First-principles data

* MoO2Cl2* + H* → MoO2Cl* + HCl* on Si-terminated Mo3Si(110) with a H precoverage of 14.8 per nm², 1.35 nm² cell: r²SCAN+rVV10//rev-vdW-DF2 (remark: the same calculation in rev-vdW-DF2 missed its lab check on clean surfaces' barriers; the layer rearranges into a higher form than its reference, and a lower one may exist) transition-state energy relative to that on the clean surface, both referenced to the gas phase -0.01 eV
* pristine platinum (111) substrate, C atom (bonded to 3 H and C; C-C 1.51 Å) of intact adsorbed acetylacetone (enol), coverage 0.94 per nm²: r²SCAN ΔSCF on r²SCAN+rVV10 geometries (remark: its lab check passed, but had no case like this) BE(C 1s) relative to the Fermi edge with single-line experimental calibration 284.05 eV
* ZnInGaO4 (R3m), interstitial As, ordered model, charge +3, no free-carrier scattering, averaged over directions: r²SCAN + T-matrix and Boltzmann transport (remark: this method missed its lab check on dopants that give free carriers; the defect's scattering is probably a little low; the real, disordered material conducts heat much less well; rough, as an atom is too loosely held to be harmonic) lattice thermal conductivity (LTC) with 1 × 10^17 defects/cm^3 at T = 300 K 23.9 W m⁻¹ K⁻¹, phonon heat conductivity for 1 × 10¹⁸ defects per cubic centimetre at 300 K 23.4 W m⁻¹ K⁻¹, κ_lat(300 K) at a defect concentration of 1×10¹⁹ cm⁻³ 20.3 W m⁻¹ K⁻¹, phonon thermal conductivity at 300 K and a defect density of 1 × 10²⁰ cm⁻³ 12.0 W m⁻¹ K⁻¹
* antimonselite (Sb2Se3), B interstitial defect (B_i): r²SCAN+rVV10 with HSE06 band edges (remark: a lower state may be missing) maximum stable charge state 3 e, lowest thermodynamically stable charge state -1 e
* amorphous In-Ga oxide (In:Ga = 3:1), In atom (bonded to 6 O; 2.93 Å from the defect) at interstitial H (charge -1; as a hydroxyl; nearest metals In at 2.3 Å, In at 2.4 Å, In at 2.7 Å, In at 2.9 Å and In at 2.9 Å): HSE06 on r²SCAN geometries (remark: such values missed their lab check, which had only other elements; a learned potential made the glass; metals trap two of the electrons, and in HSE06 such forms are almost never as stable as charge +1) ¹¹⁵In quadrupolar coupling constant C_Q 241 MHz
* cubic Y2O3, Mn diffusing interstitially, path: the lowest for long-range travel, charge +2: PBEsol (remark: a rival form or path lies close; the supercell may bias an open shell's anisotropy; not checked against measurements) minimum eigenvalue of ΔPij = Pij(saddle) − ⟨Pij(ground state)⟩, averaged over orientations, P being the elastic dipole tensor (positive for expansion) -8.4 eV, middle principal value of the elastic dipole difference between the transition state and the orientational average of the ground state, positive for expansion 1.2 eV, largest principal value of the saddle-point elastic dipole tensor relative to the orientationally averaged ground-state dipole tensor (positive for lattice expansion) 3.6 eV
* amorphous In-Ga-Zn oxide (In:Ga:Zn = 2:3:1), O atom (bonded to 1 In, 2 Ga and 1 Zn; 3.35 Å from the defect) at interstitial H (charge +1; as a hydroxyl; nearest metals Ga at 2.4 Å, Ga at 2.5 Å, In at 2.7 Å, Ga at 2.9 Å and Ga at 3.0 Å): r2SCAN (remark: such values missed their lab check; a learned potential made the glass) ¹⁷O quadrupolar coupling constant C_Q 2.17 MHz, ηQ 0.80
* bixbyite In2O3 (No. 206), C substitutional on O neighboring a Ti substitutional on In (C_O–Ti_In), charge +2, spin 1/2, on the In site with 6 O at a mean 2.19 Å, about C1 symmetry, nucleus: Ti with 5 O at 1.97 to 2.07 Å and 1 C at 1.99 Å, part of the defect, 1.99 Å from the atom with the most spin: HSE06 (remark: transition-metal guests' couplings missed their lab check) principal value of A(⁴⁷Ti) with the smallest magnitude 1.25 MHz, principal titanium-47 hyperfine parameter of intermediate magnitude 2.80 MHz, principal titanium-47 hyperfine parameter of greatest magnitude 5.04 MHz, core contribution to A_iso(⁴⁷Ti) -0.41 MHz
* C diffusion along the Σ7 (111) twist grain boundary in fcc Cu: PBEsol (remark: the same calculation in r2SCAN missed its lab check) segregation energy referenced to the solute's lowest-energy site in bulk Cu (negative values favor segregation) -0.58 eV
* intermetallic RuAl (No. 221), Ti_Al-C_i pair, CsCl type structure, 108-site supercell: RPBE on rescaled r²SCAN geometries (remark: not checked against measurements) binding energy of the lowest-energy configuration found (positive = attractive) 0.045 eV
* conversion of adsorbed Ru(acac)3 into adsorbed Ru(CH3C(O)CHC(CH2)O)(acac)2 plus adsorbed H on Ru(0001) covered beforehand with 5.7 NH per nm², 1.59 nm² cell, acac: acetylacetonate: rev-vdW-DF2 (remark: this method missed its lab check on clean surfaces' barriers; any barrier to entering the layer is left out) transition-state level on the energy profile, with the gas-phase reactant as zero -1.96 eV
* GaAs(110) slab with a single H adsorbed on every top-layer As and a single OH on every top-layer Ga, band of the symmetric Si-C stretch of CH3 bonded to Si (one mode per cell) at the reacting site after the step O-H* + SiMe3(NMe2) → O-SiMe3* + HNMe2, 1.4 nm² cell: PBEsol (remark: the product may have lower forms) harmonic frequency 614 cm-1